Computed values

Formula  Symmetry  Case  Theory  Remark  Result
(CH3)3CN* adlayer on hexagonal MoSi2(10-11) (Si termination)  -  in-plane cell area 1.78 nm²  r²SCAN+rVV10//rev-vdW-DF2  not checked against measurements  Ē_f per adsorbate (θ = 0.6 nm⁻², zero of energy: CH4(g), NH3(g), H2(g)) 2.04 eV; Ē_f per adsorbate (θ = 1.1 nm⁻², zero of energy: CH4(g), NH3(g), H2(g)) 2.04 eV; Ē_f per adsorbate (θ = 1.7 nm⁻², zero of energy: CH4(g), NH3(g), H2(g)) 2.02 eV; Ē_f per adsorbate (θ = 2.2 nm⁻², zero of energy: CH4(g), NH3(g), H2(g)) 2.02 eV; Ē_f per adsorbate (θ = 2.8 nm⁻², zero of energy: CH4(g), NH3(g), H2(g)) 2.13 eV; Ē_f per adsorbate (θ = 3.4 nm⁻², zero of energy: CH4(g), NH3(g), H2(g)) 2.33 eV
amorphous Ga-Zn oxide (Ga:Zn = 1:2)  -  Ga atom (with a share of the trapped electrons; neighbours O at 1.89, 1.94 and 1.97 Å; nearest metal Zn at 2.36 Å; 2.51 Å from the defect) at interstitial H (charge -1; as a hydroxyl; nearest metals Ga at 2.3 Å, Ga at 2.5 Å, Ga at 2.6 Å, Zn at 3.1 Å and Zn at 3.1 Å)  HSE06 ΔSCF on r²SCAN geometries  not checked against measurements; a learned potential made the glass; metals trap two of the electrons, and in HSE06 such forms are almost never as stable as charge +1; without the cell's charged background, about 0.2 eV higher per unit of positive charge  Ga 2p XPS binding energy shift vs. the mean over Ga atoms in the defect-free film -0.86 eV
La-doped polar orthorhombic (Pca2_1) ZrO2 with La on 6.25% of cation sites, compensating vacancies on 1.56% and uncompensated vacancies on 1.56% of the O sites  -  stress-free, single Zr30La2O62 special quasirandom structure, collective polarization reversal through the nonpolar tetragonal intermediate  r2SCAN meta-GGA  not checked against measurements; an electronic state is unsure  polarization reversal barrier 48.8 meV per formula unit; energy difference between the reversed and initial states at fixed dopant positions 44.7 meV per formula unit; half the switched polarization along c 39.7 μC cm⁻²
a-GaZnO (Ga:Zn = 2:1)  -  O atom (bonded to 2 Ga and 1 Zn at 1.89 to 2.03 Å), quenched sample no. 1, free of defects  LAK on r²SCAN geometries  such values missed their lab check; a learned potential made the glass  oxygen-17 quadrupolar coupling C_Q 3.63 MHz
bare TiN(100) versus amorphous SiO2 with 4.1 OH per nm²  -  initial uptake of bis(cyclopentadienyl)ruthenium after the inhibitor trimethoxy(propyl)silane (100 Pa; a layer with a one-molecule gap in each cell wherever it stays), precursor at 10 Pa  transition-state theory on r²SCAN+rVV10 (no better than guessing on published processes)  this method missed its lab check on sticking probabilities; first steps on ideal surfaces, not a film's selectivity; one patch of a glass that a learned potential made; the limits are for a further step that takes 1 s or no time; the slab has a lower form; this approach missed its lab check on selectivity; uptake on TiN(100) may be too high  lower limit of the base-10 logarithm of the rate of uptake on TiN(100) relative to that on SiO2 at 250 °C 4.5; lower limit of the base-10 logarithm of the rate of uptake on TiN(100) relative to that on SiO2 at 350 °C 3.1; upper limit of the base-10 logarithm of the uptake rate on TiN(100) relative to SiO2 at 250 °C 9.3; upper limit of the base-10 logarithm of the uptake rate on TiN(100) relative to SiO2 at 350 °C 7.2
gas-phase reaction Ta(nPr)F4 → TaF4 + nPr  -  -  ωB97M(2)//PBE0-D3(BJ)  -  BDE_298 284.8 kJ mol⁻¹
gas-phase reaction cyclo[C(CH2CH3)CH2CH2CH2CH] → cyclo[C(CH2CH3)CH2CH2CHCH] + H  -  -  a collision-limit estimate on CCSD(T)//PBE0-D3(BJ) with Lindemann falloff  not checked against measurements  log10 of the upper-bound first-order rate constant (s⁻¹) at 300 °C under 100 Pa of N2 -15.4
hydroxylated wz-ZnO(0001) with 5.6 bridging OH per nm²  -  reaction O-H* + MoO2Cl2 → O-MoO2Cl* + HCl (first ligand exchange), A = 1.08 nm² per surface cell  ωB97M-V//r²SCAN+rVV10  r2SCAN+rVV10 missed its lab check on barriers; a higher saddle may lie on the way; a more strongly bound state lies off this path; other bonds change too; the polar slab has an unscreened field  activation energy from the adsorbed state 1.54 eV; maximum uphill energy along the full pathway through desorption, from any state to any later one 1.54 eV
BaPb  Cmcm, #63  crystal structure from r2SCAN, cell edges c, a, b in order of increasing length  r2SCAN meta-GGA  -  product of bulk resistivity and electron mean free path for current along a, with constant mean free path 54.4 ×10⁻¹⁶ Ω m²; resistivity–mean free path product for transport along b, constant-λ approximation 179 ×10⁻¹⁶ Ω m²; ρ₀λ product along c (constant mean free path approximation) 39.0 ×10⁻¹⁶ Ω m²; resistivity × mean free path (constant MFP, based on direction-averaged conductivity) 60.5 ×10⁻¹⁶ Ω m²
Al(CH3)F2 adsorbed on the Mo(321) surface  -  -  detailed balance with unit sticking on rev-vdW-DF2  this method missed its lab check on binding energies  log10 k_des (s⁻¹) at 200 °C -7.5; log10 k_des (s⁻¹) at 300 °C -3.2; log10 k_des (s⁻¹) at 400 °C -0.2
gas-phase ion-pair formation e⁻ + GaMe2(OiPr) → GaMe2⁺ + OiPr⁻ + e⁻  -  -  ωB97M-V//ωB97X-D3(BJ)  not checked against measurements  0 K thermochemical limit for the reaction 8.27 eV
Ga2O3 (amorphous)  -  O atom (bonded to 3 Ga; 2.93 Å from the defect) at an O vacancy holding two H (charge +2; as one H on metal and a hydroxyl; the missing O was bonded to 3 Ga; nearest metals Ga at 1.8 Å, Ga at 1.9 Å, Ga at 2.4 Å, Ga at 3.1 Å and Ga at 3.5 Å)  r2SCAN meta-GGA  such values missed their lab check; a learned potential made the glass  oxygen-17 quadrupolar coupling C_Q 5.24 MHz; quadrupole asymmetry parameter η 0.30
loss of one H atom from adsorbed Mo(OH) to the surface, forming MoO* and H*, on Si-terminated Mo3Si(110)  -  -  harmonic transition-state theory on optB88-vdW//rev-vdW-DF2  the same calculation in rev-vdW-DF2 missed its lab check on barriers; the barrier may be too low, as DFT didn't follow the whole path  lg(k_fwd/s⁻¹) at 200 °C -1.4; lg(k_fwd/s⁻¹) at 300 °C 1.0; lg(k_fwd/s⁻¹) at 400 °C 2.7; lg(k_rev/s⁻¹) at 300 °C, site-normalised, unit coverages 1.9
a-InGaO (In:Ga = 1:1)  -  In atom (bonded to 5 O; 2.97 Å from the defect) at interstitial H (charge -1; as a hydroxyl; nearest metals In at 2.7 Å, In at 2.7 Å, Ga at 2.9 Å, In at 3.0 Å and In at 3.0 Å)  r2SCAN meta-GGA  not checked against measurements; a learned potential made the glass; metals trap two of the electrons, and in HSE06 such forms are almost never as stable as charge +1; without the cell's charged background, about 0.2 eV higher per unit of positive charge; with the core hole its sign may differ  initial-state indium 1s core-electron binding energy minus its mean value in the film without defects -0.28 eV; In 1s binding energy shift without final-state effects, relative to the same atom in the absence of the defect 0.02 eV
polar Pca2₁ orthorhombic HfO2  -  (001) film with εxx = εyy = +1% in the film plane, monodomain, index 1 for the long axis, index 3 for the polarization direction relative to fluorite  GGA-PBEsol  not checked against measurements  out-of-plane d33,f of a substrate-clamped film -4.39 pm/V
a-InGaO (In:Ga = 3:1)  -  In atom (bonded to 5 O and 1 H; to 6 O without the defect; 2.25 Å from the defect) at an O vacancy holding one H (charge -1; as H on metal; the missing O was bonded to 3 In and 1 Ga; nearest metals Ga at 1.6 Å, In at 2.3 Å, In at 2.6 Å, In at 3.0 Å and In at 3.6 Å)  HSE06 on r²SCAN geometries  such values missed their lab check, which had only other elements; a learned potential made the glass; it may ionize in a larger cell; metals trap two of the electrons, and in HSE06 such forms are almost never as stable as charge +1  C_Q(¹¹⁵In) -313 MHz
bare AlAs(110)  -  reaction Si (adatom) + Al (top layer) → Si (top layer) + Al (adatom) (incorporation of an adatom), A = 1.36 nm² per surface cell  rev-vdW-DF2//r²SCAN+rVV10  not checked against measurements  incorporation energy, with negative values meaning that incorporation is favored -0.12 eV
InGaZnO4  P2/m  Al on Ga's site next to a vacancy of Ga, Ga and Zn ordered in rows, charge -2, spin 1/2, about Cs symmetry, nucleus: Ga with 4 O at 1.80 to 1.94 Å, 4.09 Å from the atom with the most spin, mean of 2 alike  PBEsol on HSE06 geometries  the isotropic part lacks core polarization  ⁶⁹Ga isotropic hyperfine coupling -4.88 MHz; b(⁶⁹Ga) (axial hf term, A∥ = a + 2b) 0.14 MHz
two-atom system of uncharged P and Tc in free space  -  for the lowest-energy unrestricted determinant found  scalar-relativistic LDA  unlike r2SCAN's  Nα − Nβ at R = 0.35 Å 2; Nα − Nβ at R = 0.9 Å 0.00; Nα − Nβ at R = 1.3 Å 0.00; Nα − Nβ at R = 2 Å 2
amorphous SiO2 with 4.1×10¹⁴ OH/cm²  -  reaction O-H* + Ru(C6H6)(chd) → O-Ru(C6H6)(chd·H)* (Ru(C6H6)(chd) = (benzene)(1,3-cyclohexadiene)ruthenium) at a full inhibitor layer of acetic acid (bound by AcOH + OH* → C2H3O2* + H2O; 3.4 per nm²), 10 Pa gas pressure, 1.45 nm² cell  transition-state theory on rev-vdW-DF2//r²SCAN+rVV10  not checked against measurements; a spectator ligand has slipped on or left its metal; one patch of a glass that a learned potential made; the slab has a lower form; with estimated vibrations  Arrhenius activation energy referenced to the adsorbed state at 250 °C 2.55 eV; log10[k(250 °C)/s⁻¹] for the adsorbed precursor state reacting -12.0; lg(k_rev/s⁻¹), T = 250 °C 3.1; lg(rf / s⁻¹) per site, reverse reaction excluded, T = 250 °C -20.5
elementary step *Al(CH3) + *H → *Al + *CH4 over Cu(111)  -  -  harmonic transition-state theory on r²SCAN+rVV10//rev-vdW-DF2  the same calculation in rev-vdW-DF2 missed its lab check on barriers  log10(kf/s⁻¹) at 200 °C, per site at unit coverages -7.9; log10(kf/s⁻¹) at 300 °C, per site at unit coverages -4.2; log10(kf/s⁻¹) at 400 °C, per site at unit coverages -1.7; lg(k_rev/s⁻¹) at 300 °C, site-normalised, unit coverages 0.5
the reaction CH3NHCH* → CH3NHC* + H* on Si-terminated CoSi2(111)  -  -  rev-vdW-DF2  -  length of the breaking C-H bond in the transition state 1.44 Å; imaginary frequency of the transition state (magnitude, rigid slab) 641 cm^-1; net atomic Bader charges summed over the adsorbate in the transition state -0.59 e; ZPE correction to the forward barrier -0.16 eV
amorphous Al2O3 with 7.2×10¹⁴ OH/cm²  -  reaction O-[C2H6ClSi]* + MoCl5 → O-MoCl4* + [C2H6ClSi]Cl at a full inhibitor layer of dichlorodimethylsilane (bound by SiMe2Cl2 + H* → SiC2H6Cl* + HCl; 3.6 per nm²), less one molecule per cell,, A = 1.11 nm² per cell  optB88-vdW//r²SCAN+rVV10  not checked against measurements; one patch of a glass that a learned potential made; the separated products may be too high; the slab has a lower form  reaction energy from the separated reactants to the separated products -0.38 eV
a-InGaZnO (In:Ga:Zn = 1:4:1)  -  Ga atom (bonded to 5 O at 1.85 to 2.04 Å), quenched sample no. 1, free of defects  HSE06 on r²SCAN geometries  such values missed their lab check; a learned potential made the glass  ⁷¹Ga QCC (C_Q) -20.5 MHz